First-principles data

formula & space group & case & theory & remark & result \\
\hline
FeMn & P-3m1 & (10-10) facet, film 8.5 angstroms in thickness & DFT (PBEsol) & doubtful & mean nearest-neighbour (NN) spacing 2.378 Å; height difference between the highest and lowest nuclei in the film 6.926 Å; closest atom–atom distance 2.374 Å \\
HfAgCuIn & - & (110) film, about 14 Å thick, with Pd for the outermost Ag & DFT (PBEsol) & - & mean nearest-neighbour (NN) spacing 2.670 Å; thickness d from the bottommost to the topmost atom 12.67 Å; distance from a substituted site to the nearest host atom in the film 2.528 Å \\
Ir8V & - & film with its surfaces parallel to the (110) planes, approximately 11 Å thick, {100} in cubic notation, with rhodium replacing the outermost iridium & DFT (PBEsol) & - & mean nearest-neighbour (NN) spacing 2.609 Å; thickness d from the bottommost to the topmost atom 9.282 Å; distance from a substituted site to the nearest host atom in the film 2.574 Å \\
Gd2O5Zr & Cmcm & (001) facet, film 5.4 angstroms in thickness & DFT (PBEsol) & - & mean nearest-neighbour (NN) spacing 2.087 Å; height difference between the highest and lowest nuclei in the film 3.587 Å; closest atom–atom distance 1.993 Å \\